Formula	Symmetry	System	Theory	Remark	Result
tetragonal La₃Nb₂N₆	I4/mmm	r2SCAN-optimized geometry	HSE06 hybrid DFT	-	Sharvin conductance per unit area through the (001) plane 0.0209 ×10¹⁵ S/m²; Sharvin conductance per unit area through the (100) plane 0.239 ×10¹⁵ S/m²; Sharvin conductance per unit area through the (110) plane 0.257 ×10¹⁵ S/m²; Sharvin conductance per unit area through the (101) plane 0.235 ×10¹⁵ S/m²; Sharvin conductance per unit area through the (111) plane 0.254 ×10¹⁵ S/m²
NbAu2	P6/mmm	-	RPBE	not checked against measurements; the lattice has imaginary phonons at 295 K in one or more functionals	Sharvin conductance per unit area through the (0001) plane 0.599 ×10¹⁵ S/m²; Sharvin conductance per unit area through the (101̄0) plane 0.254 ×10¹⁵ S/m²; Sharvin conductance per unit area through the (112̄0) plane 0.259 ×10¹⁵ S/m²; Sharvin conductance per unit area through the (101̄1) plane 0.539 ×10¹⁵ S/m²; mean ballistic G/A, averaged over all planes 0.421 ×10¹⁵ S/m²
tetragonal Pd₅ZnP	P4/mmm	r2SCAN-optimized geometry	r2SCAN meta-GGA	-	Sharvin conductance per unit area through the (001) plane 0.548 ×10¹⁵ S/m²; Sharvin conductance per unit area through the (100) plane 0.418 ×10¹⁵ S/m²; Sharvin conductance per unit area through the (110) plane 0.459 ×10¹⁵ S/m²; Sharvin conductance per unit area through the (101) plane 0.484 ×10¹⁵ S/m²; Sharvin conductance per unit area through the (111) plane 0.485 ×10¹⁵ S/m²
NaCu4Sb2	R-3m	r2SCAN structure	DFT (PBEsol)	-	Sharvin conductance per unit area through the (0001) plane 0.0543 ×10¹⁵ S/m²; Sharvin conductance per unit area through the (101̄0) plane 0.481 ×10¹⁵ S/m²; Sharvin conductance per unit area through the (112̄0) plane 0.460 ×10¹⁵ S/m²; Sharvin conductance per unit area through the (101̄1) plane 0.476 ×10¹⁵ S/m²
orthorhombic MgGa₂	Pbam	geometry optimized at the r²SCAN level, axis convention c < a < b	DFT (PBEsol)	-	Sharvin conductance per unit area through the (001) plane 0.557 ×10¹⁵ S/m²; Sharvin conductance per unit area through the (100) plane 0.424 ×10¹⁵ S/m²; Sharvin conductance per unit area through the (010) plane 0.306 ×10¹⁵ S/m²; Sharvin conductance per unit area through the (110) plane 0.418 ×10¹⁵ S/m²; Sharvin conductance per unit area through the (101) plane 0.540 ×10¹⁵ S/m²; Sharvin conductance per unit area through the (011) plane 0.552 ×10¹⁵ S/m²
Heusler MgNi₂In	Fm3̄m	r2SCAN-optimized geometry	DFT (PBEsol)	-	Sharvin conductance per unit area through the (001) plane 0.973 ×10¹⁵ S/m²; Sharvin conductance per unit area through the (110) plane 0.990 ×10¹⁵ S/m²; Sharvin conductance per unit area through the (111) plane 1.03 ×10¹⁵ S/m²
D019 MoIr₃	-	-	LAK	not checked against measurements	Sharvin conductance per unit area through the (0001) plane 0.761 ×10¹⁵ S/m²; Sharvin conductance per unit area through the (101̄0) plane 0.752 ×10¹⁵ S/m²; Sharvin conductance per unit area through the (112̄0) plane 0.747 ×10¹⁵ S/m²; Sharvin conductance per unit area through the (101̄1) plane 0.845 ×10¹⁵ S/m²; mean ballistic G/A, averaged over all planes 0.804 ×10¹⁵ S/m²
hexagonal Sc₅Ge₃	P6₃/mcm	r2SCAN-optimized geometry	r²SCAN + spin-orbit coupling	-	Sharvin conductance per unit area through the (0001) plane 0.233 ×10¹⁵ S/m²; Sharvin conductance per unit area through the (101̄0) plane 0.191 ×10¹⁵ S/m²; Sharvin conductance per unit area through the (112̄0) plane 0.190 ×10¹⁵ S/m²; Sharvin conductance per unit area through the (101̄1) plane 0.225 ×10¹⁵ S/m²
orthorhombic Na₂In	C222₁	relaxed using the r2SCAN functional, a the shortest axis and b the longest	r2SCAN meta-GGA	its Fermi surface is small, so slight doping could change this greatly	Sharvin conductance per unit area through the (001) plane 0.0260 ×10¹⁵ S/m²; Sharvin conductance per unit area through the (100) plane 0.0252 ×10¹⁵ S/m²; Sharvin conductance per unit area through the (010) plane 0.0203 ×10¹⁵ S/m²; Sharvin conductance per unit area through the (110) plane 0.0238 ×10¹⁵ S/m²; Sharvin conductance per unit area through the (101) plane 0.0258 ×10¹⁵ S/m²; Sharvin conductance per unit area through the (011) plane 0.0254 ×10¹⁵ S/m²
orthorhombic SrPb	Cmcm	geometry optimized at the r²SCAN level, axis convention c < a < b	LAK	-	Sharvin conductance per unit area through the (111) plane 0.234 ×10¹⁵ S/m²
orthorhombic BaZn₅	Cmcm	r2SCAN-relaxed structure, c < b < a	DFT (PBEsol)	-	Sharvin conductance per unit area through the (111) plane 0.420 ×10¹⁵ S/m²
tetragonal BaNi₂P₂	I4/mmm	r2SCAN-optimized geometry	DFT (PBEsol)	-	Sharvin conductance per unit area through the (001) plane 0.412 ×10¹⁵ S/m²; Sharvin conductance per unit area through the (100) plane 0.838 ×10¹⁵ S/m²; Sharvin conductance per unit area through the (110) plane 0.838 ×10¹⁵ S/m²; Sharvin conductance per unit area through the (101) plane 0.820 ×10¹⁵ S/m²; Sharvin conductance per unit area through the (111) plane 0.828 ×10¹⁵ S/m²
fluorite-type CoSi2	Fm-3m	-	RPBE	not checked against measurements	Sharvin conductance per unit area through the (001) plane 0.784 ×10¹⁵ S/m²; Sharvin conductance per unit area through the (110) plane 0.783 ×10¹⁵ S/m²; Sharvin conductance per unit area through the (111) plane 0.811 ×10¹⁵ S/m²; mean ballistic G/A, averaged over all planes 0.791 ×10¹⁵ S/m²
L12 NbRh₃	-	-	TASK	not checked against measurements	Sharvin conductance per unit area through the (001) plane 0.848 ×10¹⁵ S/m²; Sharvin conductance per unit area through the (110) plane 0.819 ×10¹⁵ S/m²; Sharvin conductance per unit area through the (111) plane 0.827 ×10¹⁵ S/m²; mean ballistic G/A, averaged over all planes 0.833 ×10¹⁵ S/m²
cubic SrIrP	P2₁3	r2SCAN-optimized geometry	r²SCAN + spin-orbit coupling	-	Sharvin conductance per unit area through the (001) plane 0.178 ×10¹⁵ S/m²; Sharvin conductance per unit area through the (110) plane 0.187 ×10¹⁵ S/m²; Sharvin conductance per unit area through the (111) plane 0.197 ×10¹⁵ S/m²
BaAg2	P6/mmm	r2SCAN structure	DFT (PBEsol)	-	Sharvin conductance per unit area through the (0001) plane 0.231 ×10¹⁵ S/m²; Sharvin conductance per unit area through the (101̄0) plane 0.356 ×10¹⁵ S/m²; Sharvin conductance per unit area through the (112̄0) plane 0.358 ×10¹⁵ S/m²; Sharvin conductance per unit area through the (101̄1) plane 0.334 ×10¹⁵ S/m²
nickeline (nickel monoarsenide)	-	-	TASK	not checked against measurements; the lattice has imaginary phonons at 295 K in one or more functionals	Sharvin conductance per unit area through the (0001) plane 0.991 ×10¹⁵ S/m²; Sharvin conductance per unit area through the (101̄0) plane 0.847 ×10¹⁵ S/m²; Sharvin conductance per unit area through the (112̄0) plane 0.872 ×10¹⁵ S/m²; Sharvin conductance per unit area through the (101̄1) plane 0.867 ×10¹⁵ S/m²; mean ballistic G/A, averaged over all planes 0.875 ×10¹⁵ S/m²
C14 Laves phase LuOs₂	-	r2SCAN-optimized geometry	DFT (PBEsol)	-	Sharvin conductance per unit area through the (0001) plane 0.938 ×10¹⁵ S/m²; Sharvin conductance per unit area through the (101̄0) plane 0.532 ×10¹⁵ S/m²; Sharvin conductance per unit area through the (112̄0) plane 0.543 ×10¹⁵ S/m²; Sharvin conductance per unit area through the (101̄1) plane 0.699 ×10¹⁵ S/m²
orthorhombic Cs₅Cd₂Tl₁₁	Amm2	relaxed using the r2SCAN functional, a the shortest axis and b the longest	HSE06 hybrid DFT	-	Sharvin conductance per unit area through the (001) plane 0.0275 ×10¹⁵ S/m²; Sharvin conductance per unit area through the (100) plane 0.222 ×10¹⁵ S/m²; Sharvin conductance per unit area through the (010) plane 0.0398 ×10¹⁵ S/m²; Sharvin conductance per unit area through the (110) plane 0.212 ×10¹⁵ S/m²; Sharvin conductance per unit area through the (101) plane 0.205 ×10¹⁵ S/m²; Sharvin conductance per unit area through the (011) plane 0.0331 ×10¹⁵ S/m²
orthorhombic ZrAu₄	Pnma	r2SCAN cell and atomic positions, with c > a > b	DFT (PBEsol)	-	Sharvin conductance per unit area through the (111) plane 0.383 ×10¹⁵ S/m²
PtSn4-type IrSn₄	-	geometry optimized at the r²SCAN level, axis convention c < a < b	r²SCAN + spin-orbit coupling	-	Sharvin conductance per unit area through the (111) plane 0.371 ×10¹⁵ S/m²
CaCuIn2	Cmcm	r2SCAN structure, axes a < c < b	HSE06 hybrid DFT	-	Sharvin conductance per unit area through the (111) plane 0.408 ×10¹⁵ S/m²
cubic elemental rhodium	Fm3̄m	-	r²SCAN (VASP)	not checked against measurements	Sharvin conductance per unit area through the (001) plane 2.35 ×10¹⁵ S/m²; Sharvin conductance per unit area through the (110) plane 2.30 ×10¹⁵ S/m²; Sharvin conductance per unit area through the (111) plane 2.19 ×10¹⁵ S/m²; mean ballistic G/A, averaged over all planes 2.30 ×10¹⁵ S/m²
orthorhombic LuPd₂Ge	Pnma	r2SCAN-relaxed structure, c < b < a	r²SCAN + spin-orbit coupling	-	Sharvin conductance per unit area through the (111) plane 0.221 ×10¹⁵ S/m²
Pt2In3	P-3m1	r2SCAN structure	LAK	-	Sharvin conductance per unit area through the (0001) plane 0.292 ×10¹⁵ S/m²; Sharvin conductance per unit area through the (101̄0) plane 0.433 ×10¹⁵ S/m²; Sharvin conductance per unit area through the (112̄0) plane 0.426 ×10¹⁵ S/m²; Sharvin conductance per unit area through the (101̄1) plane 0.397 ×10¹⁵ S/m²
AuCu3-type ScGa₃	-	-	LAK	not checked against measurements	Sharvin conductance per unit area through the (001) plane 0.773 ×10¹⁵ S/m²; Sharvin conductance per unit area through the (110) plane 0.768 ×10¹⁵ S/m²; Sharvin conductance per unit area through the (111) plane 0.750 ×10¹⁵ S/m²; mean ballistic G/A, averaged over all planes 0.767 ×10¹⁵ S/m²
hexagonal LuAgPb	P6̄2m	r2SCAN-optimized geometry	DFT (PBEsol)	-	Sharvin conductance per unit area through the (0001) plane 0.133 ×10¹⁵ S/m²; Sharvin conductance per unit area through the (101̄0) plane 0.0730 ×10¹⁵ S/m²; Sharvin conductance per unit area through the (112̄0) plane 0.0726 ×10¹⁵ S/m²; Sharvin conductance per unit area through the (101̄1) plane 0.122 ×10¹⁵ S/m²
β-WB	Cmcm	-	r²SCAN + spin-orbit coupling	not checked against measurements	Sharvin conductance per unit area through the (111) plane 1.03 ×10¹⁵ S/m²; mean ballistic G/A, averaged over all planes 1.02 ×10¹⁵ S/m²
Pd3Si	Pnma	r2SCAN structure, axes c < a < b	r2SCAN meta-GGA	-	Sharvin conductance per unit area through the (111) plane 0.245 ×10¹⁵ S/m²
LuNiAl	P-62m	r2SCAN structure	r²SCAN + spin-orbit coupling	-	Sharvin conductance per unit area through the (0001) plane 0.785 ×10¹⁵ S/m²; Sharvin conductance per unit area through the (101̄0) plane 0.428 ×10¹⁵ S/m²; Sharvin conductance per unit area through the (112̄0) plane 0.436 ×10¹⁵ S/m²; Sharvin conductance per unit area through the (101̄1) plane 0.761 ×10¹⁵ S/m²
hexagonal ScRuGe	P6̄2m	r2SCAN-optimized geometry	HSE06 hybrid DFT	-	Sharvin conductance per unit area through the (0001) plane 0.416 ×10¹⁵ S/m²; Sharvin conductance per unit area through the (101̄0) plane 0.0430 ×10¹⁵ S/m²; Sharvin conductance per unit area through the (112̄0) plane 0.0438 ×10¹⁵ S/m²; Sharvin conductance per unit area through the (101̄1) plane 0.361 ×10¹⁵ S/m²
L12 NbRu3	Pm-3m	r2SCAN structure	r2SCAN meta-GGA	-	Sharvin conductance per unit area through the (001) plane 1.53 ×10¹⁵ S/m²; Sharvin conductance per unit area through the (110) plane 1.52 ×10¹⁵ S/m²; Sharvin conductance per unit area through the (111) plane 1.55 ×10¹⁵ S/m²